DFT results

formula, case, theory, remark, result
I2 stacking fault on the (0001) plane of a chemically disordered hcp Ru₀.₈₃₃Pt₀.₁₆₇ alloy, without segregation, PBEsol on r²SCAN geometries, the same calculation in r2SCAN missed its lab check, fault energy 346 mJ/m²
a-Al₂O₃ slab with 7.2 surface OH per nm², "reaction O-H* + SnCl4 → O-SnCl3* + HCl, 1.11 nm² cell", rev-vdW-DF2//r²SCAN+rVV10, r2SCAN+rVV10 missed its lab check on barriers; one patch of a glass that a learned potential made; other bonds change too; the products lie above the transition state; the slab has a lower form, activation barrier (from the adsorbed state) 0.53 eV; transition-state energy (relative to the separated reactants) -0.71 eV